Simulation summary

When the reaction O-H* + SiMe3(OEt) → O-SiMe3* + EtOH (first ligand exchange) on hydroxylated monoclinic HfO2(-111) with 2.3 terminal and 2.3 bridging OH/nm² (1.31 nm² cell) is calculated with ωB97M-V//r2SCAN+rVV10 (remark: not checked against measurements; other bonds change too), the reaction energy (from the separated reactants to the separated products) is -0.36 eV, the reaction energy (from the separated reactants to the adsorbed products, before desorption) is -1.34 eV and the desorption energy of the gaseous product is 0.98 eV.
We ran r2SCAN+rVV10 on a rearranged bare (010)-oriented beta-Ga2O3 surface that has adsorbed 10.2 × 10¹⁴ HBr molecules/cm² (1.37 nm² cell) (remark: a rebuilt layer, which a real surface needn't reach) and found that its highest occupied level of the slab's upper half (relative to vacuum) is -7.58 eV and its lowest unoccupied level of the slab's upper half (relative to vacuum) is -4.26 eV.
We ran ωB97M-V//ωB97X-D3(BJ) on the gas-phase dissociation AlFBr2⁺ → AlFBr + Br⁺ (remark: not checked against measurements) and found that its dissociation energy at 0 K is 5.17 eV.
We ran rev-vdW-DF2 on the elementary step Mo(NH)Br3* → Mo(HBr)NBr2* on β-Mo2N(001) with Mo/N termination (remark: this method puts whole depositions too far uphill; the program warned about an electronic state; a bond is so stretched that an adsorbate may be little more than its pieces) and found that its reaction energy (each species adsorbed separately) is 2.06 eV.